Calculated properties

Within DFT (r2SCAN), H (interstitial) at the CSL interface between MoSi2(110) (tetragonal) and TaN(0001) (WC prototype, Ta-terminated) (one solute atom per 0.71 nm², matched at 4:9 surface cells, rotated by 0.1°, TaN strained by 2.8% and 2.5%) (remark: not checked against measurements; an idealized interface, with no sites tried inside the TaN) is found to have an interstitial segregation energy from bulk MoSi2 at the lowest-energy segregation site (negative if exothermic) of -1.16 eV.

Within DFT (PBEsol), F interstitial segregant at the (114)[1-10] symmetrical tilt grain boundary in C11b-type MoSi2 (one solute atom per 0.81 nm²) (remark: not checked against measurements) is found to have an interstitial segregation energy from bulk MoSi2 at the lowest-energy segregation site (negative if exothermic) of -3.41 eV.

the interfacial fluorine interstitial in coincidence-matched tetragonal MoSi2(110)/3C-SiC(111) with the SiC slab terminated by Si (one solute atom per 0.71 nm², matched at 4:9 surface cells, rotated by 0.1°, SiC strained by -2% and -2.3%) was studied in DFT (r2SCAN) (remark: not checked against measurements; an idealized interface, with no sites tried inside the SiC), where its interstitial segregation energy from bulk MoSi2 at the lowest-energy segregation site (negative if exothermic) equals -4.80 eV.

interstitial H at the coincidence interface of tetragonal MoSi2(110) with TiN(001) (one solute atom per 1.06 nm², matched at 6:12 surface cells, rotated by 1.7°, TiN strained by 2.7% and -3.8%) was studied in DFT (PBEsol) (remark: not checked against measurements; an idealized interface, with no sites tried inside the TiN), where its interstitial segregation energy from bulk MoSi2 at the lowest-energy segregation site (negative if exothermic) equals -1.03 eV.

interstitial B at the coincidence interface of tetragonal MoSi2(110) with β-Si3N4(0001) (one solute atom per 0.53 nm², matched at 3:1 surface cells, rotated by 29.9°, Si3N4 strained by 3.1% and 2.8%) was studied in DFT (PBEsol) (remark: not checked against measurements; an idealized interface, with no sites tried inside the Si3N4), where its interstitial segregation energy from bulk MoSi2 at the lowest-energy segregation site (negative if exothermic) equals -3.16 eV.